When GaBrI2 [Cm] is calculated with rVV10, the bulk modulus is 13 GPa.
When tetragonal KAgO [P4/nmm] is calculated with mBJ, the mean electron effective mass is 0.54 electron masses.
When Hg2Zn4S5Se [R3m] is calculated with HSE06, the lowest optical phonon at the zone centre (negative if imaginary) is 23.62 cm⁻¹.
When tetragonal LaScPt2Zn [I-4m2] (-1.5% biaxial strain in the (001) plane) is calculated with rMS-RPBEl, the density of states within about 0.2 eV of the Fermi level is 0.667 states/eV per atom, the energy relative to the unstrained cell is 4.452 meV/atom and the mean in-plane stress, positive in tension is -2.172 GPa.
We ran MS1 on tetragonal Ta2Tl [I4/mmm] and found that its formation energy is 0.30 eV per atom.
When FeRuGa6 [Pmn21] is calculated with r²SCAN+rVV10, the mean electron effective mass is 0.79 electron masses.
When trigonal GaAl3N2As2 [P3m1] (on the lattice of GaAl3N2P2) is calculated with r2SCAN, the computed band gap is 0.00 eV.
When cubic TaMoW2 [Fm-3m] is calculated with HISS, the volume is 16.1 Å³ per atom.
We ran r²SCAN+D3(BJ)-ATM+SOC on kesterite Cu2ZnGeTe4 (-1% biaxial strain in the (001) plane) and found that its energy relative to the unstrained cell is 1.265 meV/atom and its mean in-plane stress, positive in tension is -0.764 GPa.
We ran HSE06 on hexagonal tin [P-62m] and found that its density of states within about 0.2 eV of the Fermi level is 0.521 states/eV per atom.
We ran PBEsol on tetragonal LaGe2TaO8 [I-4m2] and found that its elastic constant C33 is 413.2 GPa, its elastic constant C44 is 54.34 GPa, its Poisson's ratio (Hill average) is 0.338, its longitudinal speed of sound in a polycrystal is 6.417 km/s, its transverse speed of sound in a polycrystal is 3.172 km/s and its elastic Debye temperature is 455.4 K.
We ran HSE06 on rhombohedral BaCuZnIn [R3m] and found that its density of states within about 0.2 eV of the Fermi level is 0.617 states/eV per atom and its mean Fermi velocity is 4.669 10⁵ m/s.
When orthorhombic SrZnInGe2 [Imm2] is calculated with rSCAN, the density of states within about 0.2 eV of the Fermi level is 0.258 states/eV per atom.
We ran HISS on orthorhombic MoRh2 [Cmcm] and found that its computed band gap is 0.00 eV. Experimentally, MoRh2 (ε, hexagonal, P63/mmc) has a band gap of 0 eV (a metal, no gap).
When cubic HfAuAl [F-43m] is calculated with HSE06, the computed smallest direct gap is 1.136 eV.
When rhombohedral Sr2AuP [R3m] is calculated with PET-OMAD-S (machine-learned potential), the elastic constant C44 is 19.16 GPa, the Poisson's ratio (Hill average) is 0.305, the longitudinal speed of sound in a polycrystal is 3.226 km/s, the transverse speed of sound in a polycrystal is 1.709 km/s and the elastic Debye temperature is 182.4 K.